First-principles data

[r2SCAN on HSE06 geometries] MgO in Fm-3m, no. 225, Hf-for-Mg substitution (HfMg), charge 0, spin 1, about C2h symmetry, nucleus: Mg with 6 O at 2.10 to 2.18 Å, 2.95 Å from the atom with the most spin, mean of 2 alike: magnesium-25 quadrupole coupling constant eQV_zz/h = -2.68 MHz, spin density integrated over the atom's Voronoi cell = 0.041 electrons